With r2SCAN+rVV10, we obtain for KLiY2Se4 [Cmcm] a hole mass (along c) of 0.51 m_e, a hole mass (along a) of 1.8 m_e and a hole mass (along b) of 1.9 m_e. Calculations on LiO6OsW [P4_2nm] with r²SCAN yield a hole mass (in the ab plane) of 2.7 m_e and a hole mass (along c) of 4.0 m_e. Calculations on C16H13IN2O [P-1] with r2SCAN+rVV10 yield a hole mass (along [110]) of 5.0 m_e and a hole mass (at 4° from [1−10]) of 12 m_e. Calculations on F15Ga3In14O8Pt2 [R-3] with r²SCAN yield a hole mass (in the ab plane) of 5.1 m_e.